DFT results

r2SCAN+rVV10 gives a full inhibitor layer of (3-aminopropyl)triethoxysilane (bound by APTES → SiC9H22NO3* + H*, opening a bond of the surface) on a-Si3N4 with an areal density of 4.3 per nm² for NH2 and 4.3 per nm² for NH (inhibitor coverage 1.7 nm⁻² (molecules), 1.16 nm² cell) (remark: one patch of a glass that a learned potential made; sensitive to the site; the slab has a lower form; this layer may not form) a largest opening diameter after removal of the most weakly bound molecule of 6.3 Å, a van der Waals surface coverage of 0.80, a diameter of the largest pinhole in the layer of 3.4 Å and a mean thickness of the molecular layer, from the surface to each molecule's top atom of 8.4 Å.

DFT (r2SCAN) gives an O atom (bonded to 1 In, 2 Ga and 1 Zn; 2.69 Å from the defect) at an O vacancy holding two H (charge 0; as two H on metals; the missing O was bonded to 2 In and 1 Ga; nearest metals In at 2.0 Å, Ga at 2.0 Å, In at 2.9 Å, Ga at 3.6 Å and Ga at 3.9 Å) in amorphous InGaZnO4 (remark: such values missed their lab check; a learned potential made the glass; includes a lasting rearrangement of the glass) a ¹⁷O NMR quadrupolar coupling parameter C_Q of -4.40 MHz and a quadrupolar asymmetry of 0.56.

PBEsol ΔSCF on r2SCAN+rVV10 geometries gives a C atom (bonded to 2 H and 2 C; C-C 1.48 to 1.52 Å) of intact adsorbed butanal on amorphous Al2O3 with 7.2 OH groups/nm² (0.90 nm⁻² coverage) (remark: not checked against measurements; one small patch, and a learned potential made the glass; the surface is metastable, as it has a lower form; less sure, as electrons probably drifted into a level that the hole pulls down) a core-level C 1s binding-energy shift (relative to C bonded to 2 H and 2 C in gaseous butanal, 1.50 and 1.52 Å from its heavy neighbours) of 0.07 eV.

hybrid DFT (HSE06) gives O2 substituting for Se in freestanding monolayer 2H-WSe2 (remark: a lower bound, as the guest's own compounds aren't counted; not checked against measurements) a neutral dopant formation energy in W-rich conditions with O2(g) as the O reference of -2.23 eV and a neutral dopant formation energy in Se-rich conditions with O2(g) as the O reference of -1.26 eV.

transition-state theory on HSE06-D3(BJ)//r2SCAN+rVV10 gives the reaction O-[C5H13O2Si]* + RuCp2 → O-Ru(C5H5)* + [C5H13O2Si]C5H5 (RuCp2 = bis(cyclopentadienyl)ruthenium) at a full inhibitor layer of trimethoxy(propyl)silane (bound by Si(nPr)(OMe)3 + H* → SiC5H13O2* + CH4O; 2.8 per nm²) on amorphous SiO2 with 4.1 OH/nm² (1.45 nm² slab cell, gas phase at 10 Pa) (remark: not checked against measurements; from a constrained structure, not a true saddle; one patch of a glass that a learned potential made; the slab has a lower form; with estimated vibrations) an E_a(from adsorbed state, 250 °C) in the Arrhenius rate law of 5.55 eV, a log10 of the rate constant from the adsorbed state in s⁻¹ at 250 °C of -41.9 and a log10 of the fraction of impinging molecules that react at 250 °C of -54.1.

RPBE//rev-vdW-DF2 gives O2 adsorbed on Hf/N-terminated HfN(100) (remark: the same calculation in rev-vdW-DF2 missed its lab check; the program warned about an electronic state) a surface binding energy of the adsorbate, E_b (negative if bound) of -3.60 eV and a reaction energy of formation from gaseous H2O and gaseous H2 of 1.12 eV.

transition-state theory on optB88-vdW//r2SCAN+rVV10 gives the reaction O-H* + SiMe3(NMe2) → O-SiMe3* + HNMe2 (SiMe3(NMe2) = (dimethylamino)trimethylsilane) on amorphous HfO2 with 6.7 OH/nm² (1.19 nm² slab cell, gas phase at 10 Pa) (remark: not checked against measurements; one patch of a glass that a learned potential made; other bonds change too) a −k_B d ln k_des/d(1/T) of the gaseous product at 250 °C of 0.64 eV and a common logarithm of k_des in s⁻¹ for the volatile product at 250 °C of 10.6.

B2GP-PLYP-D3(BJ)//ωB97X-D3(BJ) predicts that dissociative ionization of gaseous Zn(NH2) to Zn + NH2⁺ + 2 e⁻ by electron impact (remark: not checked against measurements) has a thermodynamic threshold (T = 0 K) of 12.11 eV.